Computed values

Q: What does optB88-vdW give for SnPt2ZnSr (space group I-4m2, no. 119)?
A: The energy of formation is -0.76 eV/atom.

Task: estimate the DFT-PBEsol result for BiRu2Mn (space group Fm-3m, no. 225).
Answer: density of states within about 0.2 eV of the Fermi level 0.741 states/eV per atom, mean Fermi velocity 2.729 10⁵ m/s, spin polarisation near the Fermi level 92.71 %, shear modulus (Hill average) 78.81 GPa, Young's modulus (Hill average) 208.6 GPa and elastic constant C11 277.2 GPa

Q: What does DFT (LDA) give for Rh3Pt (space group Cmmm, no. 65) (same cell size and shape as PtPd3) (remark: without LO-TO splitting)?
A: The top optical phonon is 216 cm-1.

Q: What does evGW@r2SCAN give for GaTl3O4Cl4 (space group Fmm2, no. 42)?
A: The calculated band gap is 2.44 eV.

Q: What does PET-OMat-S (machine-learned potential) give for Ni2GeSb (space group P-6m2, no. 187) (remark: without LO-TO splitting)?
A: The top optical phonon is 297 cm-1.

Task: estimate the SevenNet-l3i5 (machine-learned potential) result for Rb2SeBr4 (space group I4/mmm) (-1% biaxial strain in the (110) plane).
Answer: volume 41.0 Å³/atom

Task: estimate the PET-MAD-S 1.6 (machine-learned potential) result for In2GaAs2Sb (space group P-3m1).
Answer: bulk modulus 62 GPa

Task: estimate the SevenNet-0+D3(BJ) (machine-learned potential) result for GaKGe (space group P63/mmc, no. 194).
Answer: energy of formation -0.23 eV/atom

Q: What does DFT-HSE06 give for ZnSr2 (space group I4/mmm, no. 139)?
A: The bulk modulus is 17 GPa.

Q: What does DFT-HSE06 give for L12 Fe3Pt (space group Pm-3m) (+3% biaxial strain in the (111) plane, other dimensions held) (remark: doubtful: the cells may be in different spin or electronic states, so their differences needn't come from the stated change)?
A: The energy relative to the unstrained cell is -56.02 meV/atom and the mean in-plane stress, positive in tension is 3.434 GPa.

Task: estimate the PET-OMat-S (machine-learned potential) result for ordered In0.6Al0.4As (space group R3m, no. 160).
Answer: volume 27.1 Å³/atom

Task: estimate the r2SCAN+D3(BJ) result for Ga2BiSbSe4Te2 (space group Cm) (on the lattice of In2BiSbSe4Te2) (remark: without LO-TO splitting).
Answer: top optical phonon 250 cm-1

Q: What does MS0 give for MoGeO2 (space group C2/m, no. 12) (same cell size and shape as MoSnO2)?
A: The net moment is 0.00 μB/atom.

Q: What does DFT-PBEsol give for IrGe (space group P4/nmm, no. 129) (same cell size and shape as NiGe)?
A: The density of states within about 0.2 eV of the Fermi level is 0.736 states/eV per atom, the mean Fermi velocity is 4.372 10⁵ m/s, the Drude plasma energy (mean over directions) is 6.076 eV, the Drude plasma energy (in the basal plane) is 6.458 eV, the Drude plasma energy (along c) is 5.230 eV and the resistivity times mean free path, ρλ (mean over directions) is 7.197 10⁻¹⁶ Ω m².

Task: estimate the MACE-MPA-0 (machine-learned potential) result for Ge6SiC (space group R3m, no. 160) (+0.5% [0001] uniaxial strain) (remark: without LO-TO splitting).
Answer: top optical phonon 534 cm-1

Task: estimate the WC result for CuLi4NBrCl (space group Imm2, no. 44) (under biaxial strain of -1% in the (010) plane).
Answer: calculated smallest direct gap 1.196 eV